Calculated properties

reaction Hacac* → acac* + H* on Sc/Si-terminated ScSi(010) (axes c < a < b), Hacac: acetylacetone (enol), acac: acetylacetonate by harmonic transition-state theory on RPBE//rev-vdW-DF2 (remark: the program warned about an electronic state) → lg(k_fwd/s⁻¹) at 200 °C 7.0, lg(k_fwd/s⁻¹) at 300 °C 8.1, lg(k_fwd/s⁻¹) at 400 °C 8.8, log10 of the site-normalized backward rate constant in s⁻¹ at unit coverages, 300 °C -0.4, log10 of the fraction of gas-phase collisions with the surface that lead to reaction at 300 °C -0.1
polar Pca2₁ phase of ZrO2 with 6.25 cat.% Sc and compensating vacancies on 1.56% of O sites, (001) film at +3% biaxial strain, one quasi-random Zr30Sc2O63 cell by r2SCAN+rVV10 (remark: not checked against measurements) → a 5.418 Å, unit-cell dimension along the b axis 5.212 Å, lattice parameter c 5.011 Å
HfO4Zr in Pc, aluminum substitutional on hafnium neighboring a vacancy on the oxygen sublattice (Al_{Hf}–V_{O}), polar orthorhombic phase, Hf and Zr in alternate (001) planes, charge -1, on the O site with 2 Hf at 2.13 to 2.25 Å and 2 Zr at 2.13 to 2.26 Å, atom: O with 1 Al at 1.93 Å, 2 Zr at 2.06 to 2.26 Å and 1 Hf at 2.57 Å, 1.9 Å from the defect by HSE06 ΔSCF on r2SCAN geometries (remark: such values missed their lab check) → O 1s core-level shift relative to the same site in the perfect crystal -0.58 eV, ΔEB(O 1s) relative to the perfect-crystal O site average -0.34 eV
decomposition of surface-bound RuO2 to RuO* and O* on Ru/Si-terminated CsCl-type RuSi (110) by rev-vdW-DF2 (remark: this method missed its lab check; the barrier may be too low, as DFT didn't follow the whole path; the barrier may be far too high, as the path may not begin at the reactant's lowest pose) → transition-state level on the energy profile, with the gas-phase reactant as zero -3.55 eV
baddeleyite (O2Zr), hafnium substitutional on zirconium (Hf_{Zr}), charge 0 by r²SCAN (remark: such values missed their lab check) → initial-state shift in O 1s core-electron binding energy (ΔCEBE) from its perfect-crystal value, for a single atom 2.0 Å from the defect center -0.04 eV, ΔEB(O 1s) relative to the perfect crystal (initial state, mean of 3 atoms 2.1 Å from the defect centre) -0.02 eV, ΔEB(O 1s) relative to the perfect crystal (initial state, mean of 3 atoms 2.2 Å from the defect centre) 0.00 eV, initial-state shift in O 1s core-electron binding energy (ΔCEBE) from its perfect-crystal value, for a single atom 3.6 Å from the defect center 0.01 eV, initial-state shift in O 1s core-electron binding energy (ΔCEBE) from its perfect-crystal value, for a single atom 4.0 Å from the defect center 0.01 eV, initial-state shift in O 1s core-electron binding energy (ΔCEBE) from its perfect-crystal value, for a single atom 4.5 Å from the defect center 0.01 eV
tetragonal (P42/nmc) Hf0.5Zr0.5O2 with Y on 12.5% of the cation sites and Nb on 12.5% of the cation sites, stress-free, one quasi-random Hf12Zr12Y4Nb4O64 cell by PBEsol (remark: the same calculation in r2SCAN+rVV10 missed its lab check) → energy relative to the polar orthorhombic Pca2_1 phase -4.5 meV per formula unit
Be⁺ production in the gas phase through e⁻ + BeS → Be⁺ + S + 2e⁻ by r2SCAN-D4//ωB97X-D3(BJ) (remark: not checked against measurements) → thermochemical threshold at 0 K 12.38 eV
bare TiN(100), tricarbonyl(trimethylenemethane)ruthenium adsorbed on a full inhibitor layer of butyltrihydroxysilane (bound by Si(nBu)(OH)3 → SiC4H11O3* + ½ H2; 5.6 per nm²), less one molecule per cell,, 1.78 nm² cell by r2SCAN+rVV10 → d_min(H_molecule–H_inhibitor) 2.21 Å, vertical distance of the precursor's Ru above the undisturbed layer's highest heavy atom 1.6 Å, sum of the Bader net atomic charges over the adsorbed molecule -0.01 e
NNb in Fm-3m, in shear on (001) along [110], other stresses relaxed by r²SCAN (remark: in r2SCAN the structure is unstable, or nearly so, even before it's strained) → strain energy at 17.5% shear strain 73.0 meV per atom, strain energy at 21% shear strain 99.0 meV per atom, strain energy at 24.5% shear strain 130.2 meV per atom, strain energy at 28% shear strain 167.9 meV per atom, strain energy at 31.5% shear strain 214.0 meV per atom, strain energy at 35% shear strain 269.6 meV per atom
amorphous In-Ga-Zn oxide (In:Ga:Zn = 4:2:3), 96 O atoms, defect-free, quenched sample 5 by LAK on r2SCAN geometries (remark: such values missed their lab check; a learned potential made the glass) → absolute oxygen-17 quadrupolar coupling C_Q averaged over all oxygen atoms 3.16 MHz, average magnitude of C_Q(¹⁷O) for the 42 O atoms bonded to 3 metals 4.26 MHz, average magnitude of C_Q(¹⁷O) for the 53 O atoms bonded to 4 metals 2.31 MHz
reaction Ir(C2H4)2Cp(g) + 23/2 H2(g) → Ir(s) + 9 CH4(g) by optB88-vdW//rev-vdW-DF2 (remark: this method missed its lab check, putting depositions too far uphill) → electronic contribution to the reaction energy -10.75 eV, Gibbs free energy change at 200 °C for gaseous reactants and products each at 1 bar -7.48 eV, Gibbs free energy change at 300 °C for gaseous reactants and products each at 1 bar -7.15 eV, Gibbs free energy change at 400 °C for gaseous reactants and products each at 1 bar -6.78 eV
NO neutral loss (Co(CO)2(NO)⁻ → Co(CO)2⁻, gas phase) by ωB97M-V//ωB97X-D3(BJ) (remark: not checked against measurements; spin-contaminated; a ground state's spin is unsure) → energy of dissociation at 0 K 2.38 eV
surface reaction CH3CCHCCH3_ads → CH3CCHCCH2_ads + H_ads on RhAl(110), Al/Rh termination by r2SCAN+rVV10//rev-vdW-DF2 (remark: the same calculation in rev-vdW-DF2 missed its lab check) → transition-state energy relative to the adsorbed reactant 0.20 eV
α-quartz SiO2(0001) with initially 9.7 Q2 silanols (OH groups) per nm², after 0.7 HCl per nm² have adsorbed, 1.44 nm² cell by r2SCAN+rVV10 → broken backbonds per supercell 0.0
amorphous 2:1:1 indium-gallium-zinc oxide, O atom (bonded to 1 In, 1 Ga and 1 Zn; to 1 In, 2 Ga and 1 Zn without the defect; 3.22 Å from the defect) at interstitial H (charge +1; as a hydroxyl; nearest metals Zn at 2.4 Å, Ga at 2.5 Å, In at 2.7 Å, Zn at 2.8 Å and Ga at 3.1 Å) by LAK on r2SCAN geometries (remark: such values missed their lab check; a learned potential made the glass) → ¹⁷O quadrupolar coupling constant C_Q 3.22 MHz
gaseous OsMe2, name: dimethylosmium by binary-encounter-Bethe (BEB) theory on Hartree-Fock orbitals with an ωB97M-V threshold (remark: not checked against measurements; Hartree-Fock's electronic state may differ from DFT's) → electron-impact total ionization cross section (TICS) at 8 eV 0.0631 Å², electron-impact total ionization cross section (TICS) at 10 eV 0.483 Å², electron-impact total ionization cross section (TICS) at 12 eV 1.19 Å², electron-impact total ionization cross section (TICS) at 15 eV 2.66 Å², electron-impact total ionization cross section (TICS) at 20 eV 5.56 Å², electron-impact total ionization cross section (TICS) at 30 eV 9.28 Å²